4H-SiC (space group P63mc), +1% uniaxial strain along [0001] | r2SCAN meta-GGA | E_strained − E_unstrained 1.768 meV/atom | longitudinal stress in uniaxial tension (+) or compression (−) 5.588 GPa
AlCoMoTi (space group #47), (010)-plane biaxial strain: -3% | PET-OMat-S (machine-learned potential) | E_strained − E_unstrained 22.06 meV/atom | ⟨σ_∥⟩ (tension positive) -8.581 GPa
CGe4Sn3 (space group #156), (10-10)-plane biaxial strain: -2.25%, cell clamped out of plane | DFT-LDA | E_strained − E_unstrained 13.55 meV/atom | ⟨σ_∥⟩ (tension positive) -4.427 GPa
EuGa2S2Se2 (space group #6), (001)-plane biaxial strain: +3%, cell clamped out of plane | PET-OMat-S (machine-learned potential) | E_strained − E_unstrained 8.989 meV/atom | ⟨σ_∥⟩ (tension positive) 1.755 GPa
strontium stannate (space group #148), -1% strain applied along the [0001] axis | GGA-PBEsol | E_strained − E_unstrained 0.605 meV/atom | longitudinal stress in uniaxial tension (+) or compression (−) -1.184 GPa
potassium tantalate (space group #221), -4.5% strain applied along the [111] axis | rVV10 | E_strained − E_unstrained 21.90 meV/atom | longitudinal stress in uniaxial tension (+) or compression (−) -11.81 GPa
ordered CdS0.5Te0.5 (space group #8), (010)-plane biaxial strain: +1% | Stillinger-Weber (force field) | E_strained − E_unstrained 1.729 meV/atom | ⟨σ_∥⟩ (tension positive) 0.944 GPa
copper germanide (space group #187), (0001)-plane biaxial strain: -0.75% | GGA-PBEsol (remark: doubtful) | E_strained − E_unstrained 1.052 meV/atom
open-framework silicon (Si24), (001)-plane biaxial strain: -2.25% | r2SCAN meta-GGA | E_strained − E_unstrained 14.61 meV/atom | ⟨σ_∥⟩ (tension positive) -4.876 GPa
Cs2Tl2BrCl5 (space group I4mm), -1.2% uniaxial strain along [100] | PET-OMAD-S (machine-learned potential) | E_strained − E_unstrained 0.199 meV/atom | longitudinal stress in uniaxial tension (+) or compression (−) -0.160 GPa
ordered Cd0.6Zn0.4Se (space group #160), (11-20)-plane biaxial strain: +1.5%, cell clamped out of plane | SevenNet-0 (machine-learned potential) | E_strained − E_unstrained 4.113 meV/atom | ⟨σ_∥⟩ (tension positive) 1.551 GPa
kieserite-type H2MgO5Se (space group #15), -1.5% strain applied along the [010] axis | GGA-PBE | E_strained − E_unstrained 0.545 meV/atom | longitudinal stress in uniaxial tension (+) or compression (−) -0.847 GPa